GGA-PBEsol run on V2Au3N (P-3m1) finished: electrical resistivity at 300 K = 13.2 uOhm cm
GGA-PBEsol run on MnP-type NiSi (Pnma) finished: electrical resistivity at 300 K = 8.7 uOhm cm [experiment: resistivity = 14 μΩ cm]
r2SCAN meta-GGA run on BeTi₃B₄C (#38) finished: electrical resistivity at 300 K = 11.6 uOhm cm
r2SCAN meta-GGA run on Ga₂Rh₃Y (#74) finished: electrical resistivity at 300 K = 21.4 uOhm cm